Computed values

[r2SCAN+rVV10] Cs2SrBr3Cl (#71): number of electrons in occupied 5p states per Cs atom = 6.0, VBM-referenced center of mass of the occupied Cs 5p partial DOS = -6.50 eV, number of electrons in occupied 4p states per Br atom = 5.8, VBM-referenced center of mass of the occupied Br 4p partial DOS = -0.60 eV, number of electrons in occupied 3p states per Cl atom = 5.8, VBM-referenced center of mass of the occupied Cl 3p partial DOS = -1.54 eV
[r2SCAN+U] KMnH2BP2O9 (#14): nearest-neighbour H–O distance = 0.97 angstrom, nearest-neighbour B–O distance = 1.46 angstrom, nearest-neighbour P–O distance = 1.50 angstrom, nearest-neighbour Mn–O distance = 2.11 angstrom, nearest-neighbour K–O distance = 2.62 angstrom
[r2SCAN+U+rVV10] CeFeBr6 (#162): energy separation to the next valence band of the same spin = 0.00 eV
[r2SCAN+rVV10] C19H12ClN5O2S (#2): number of electrons in occupied 2p states per N atom = 3.3, VBM-referenced center of mass of the occupied N 2p partial DOS = -4.44 eV, number of electrons in occupied 3p states per S atom = 3.7, VBM-referenced center of mass of the occupied S 3p partial DOS = -4.08 eV, number of electrons in occupied 3p states per Cl atom = 5.0, VBM-referenced center of mass of the occupied Cl 3p partial DOS = -3.80 eV
[r2SCAN+U+rVV10] FrTlMnCl4 (#11): energy above the convex hull = 53 meV per atom, crystal density = 4.75 g cm⁻³, energy of formation including the spin-orbit interaction = -1.649 eV per atom
[r2SCAN shifted to the HSE06 gap] KSc(SeO3)2 (P63mc): long-wavelength index of refraction = 1.78, ε∞ = 3.18, index of refraction at 589 nm = 1.81, birefringence Δn at long wavelengths = 0.160, birefringence at a wavelength of 589 nm = 0.172, νd = 38
[r2SCAN meta-GGA] Ni3Zn (I4/mmm): bare intraband plasma frequency ħω_p = 5.60 eV, minimum principal-axis bare plasma energy ħω_p,min = 5.36 eV, lowest plasmon frequency = 10.97 eV, plasmonic figure of merit −ε′/ε″ at 633 nm = 0.67, αs (opaque sample) = 31 %, fraction of daylight transmitted by a 10-nm-thick film = 23 %
[r2SCAN meta-GGA] Ca2Cu3ZnGa4 (#115): number of electrons in occupied 4p states per Ga atom = 2.8, centre of gravity of the occupied Ga 4p states with respect to the Fermi energy = -2.60 eV